r2SCAN+rVV10 with HSE06's edges gives Hf₃SiO₈ (P4̄3m) a Schottky barrier for electrons against Al(111) by r2SCAN+rVV10 with HSE06's edges of 2.00 eV and a Schottky barrier for holes against Al(111) by r2SCAN+rVV10 with HSE06's edges of 4.06 eV.